the transition state in the aqueous oxidation of the Ge-H bond of Ge(SiH3)2(OH)-H (a cluster model of SiGe) by HO2⁻, 3 further explicit waters, etchant at 1 mol/L, one-step oxidation; at this point: Ge-O forms, H-O forms, Ge-H breaks, O-O breaks and H transfer; ωB97M-V/SMD//B3LYP-D4 (remark: probably too high, as this functional overestimates saddles with a long O-O bond); Ge-H Wiberg bond order (bond to the leaving group) 0.53; IAO-derived charge of the germanium center 0.65 e; charge of the departing H atom in the intrinsic atomic orbital basis -0.12 e; Wiberg index for the partially formed Ge-O bond 0.56